First-principles data

Calculations on the complexation equilibrium Au(NH₃)(H₂O)⁺ + NH₃ = Au(NH₃)₂⁺ + H₂O in aqueous medium with r2SCAN-D4/SMD//B3LYP-D4 with no outer waters (remark: the same calculation in ωB97M-V/SMD missed its lab check; the method's mean absolute error on like measurements is 8.8 log units) yield a binding constant expressed as log10 K at 25 °C of 13.2.
Calculations on the reaction [Fe(H₂O)₆]³⁺ + C₇H₃NO₄²⁻ ⇌ [Fe(C₇H₃NO₄)(H₂O)₃]⁺ + 3 H₂O in aqueous solution (ligand, in any protonation state: dipicolinate) with ωB97M-V/SMD//B3LYP-D4 with 12 explicit outer waters (remark: this method missed its lab check; the method's mean absolute error on like measurements is 1.8 log units; a structure keeps a stray imaginary mode) yield a binding constant expressed as log10 K at 25 °C of 15.2 and a ΔrG° at 25 °C of -86.6 kJ mol⁻¹.
With ωB97M-V/C-PCM//B3LYP-D4 with no outer waters, we obtain for the stepwise complex formation equilibrium [CeF₃(H₂O)₃] + F⁻ ⇌ [CeF₄(H₂O)₂]⁻ + H₂O in aqueous medium (remark: the same calculation in ωB97M-V/SMD missed its lab check) a binding constant expressed as log10 K at 25 °C of 12.9.
Calculations on the binding of the CH₂N₅⁻ anion to [Ni(H₂O)₆]²⁺ yielding [Ni(CH₂N₅)(H₂O)₅]⁺ + H₂O in water (ligand, in any protonation state: 5-aminotetrazolate) with r2SCAN-D4/SMD//B3LYP-D4 with no outer waters (remark: the same calculation in ωB97M-V/SMD missed its lab check; the method's mean absolute error on like measurements is 8.8 log units) yield a binding constant expressed as log10 K at 25 °C of 7.1.
With PBE0-D3(BJ)/SMD//B3LYP-D4 with 12 explicit outer waters, we obtain for the aqueous equilibrium [Ni(H2O)6]²⁺ + C3H10N2 ⇌ [Ni(C3H10N2)(H2O)4]²⁺ + 2 H2O (ligand, in any protonation state: 1,3-diaminopropane) (remark: the same calculation in ωB97M-V/SMD missed its lab check; the method's mean absolute error on like measurements is 2.2 log units) a binding constant expressed as log10 K at 25 °C of 12.9.
With r2SCAN-D4/SMD//B3LYP-D4 with no outer waters, we obtain for the aqueous equilibrium [Al(H2O)6]³⁺ + C4H4O6²⁻ ⇌ [Al(C4H4O6)(H2O)4]⁺ + 2 H2O (ligand, in any protonation state: L-tartrate) (remark: the same calculation in ωB97M-V/SMD missed its lab check; the method's mean absolute error on like measurements is 8.8 log units) a binding constant expressed as log10 K at 25 °C of 19.5.
With PBE0-D3(BJ)/SMD//B3LYP-D4 with no outer waters, we obtain for the binding of the CHO₂⁻ anion to [Ni(H₂O)₆]²⁺ yielding [Ni(CHO₂)(H₂O)₅]⁺ + H₂O in water (ligand, in any protonation state: formate) (remark: the same calculation in ωB97M-V/SMD missed its lab check; the method's mean absolute error on like measurements is 8.8 log units) a binding constant expressed as log10 K at 25 °C of 7.4.
Calculations on the stepwise complex formation equilibrium [SbF₃(H₂O)₂] + F⁻ ⇌ [SbF₄(H₂O)]⁻ + H₂O in aqueous medium with ωB97M-V/SMD//B3LYP-D4 with 12 explicit outer waters (remark: this method missed its lab check; the method's mean absolute error on like measurements is 1.8 log units) yield a binding constant expressed as log10 K at 25 °C of 2.8 and a ΔrG° at 25 °C of -16.1 kJ mol⁻¹.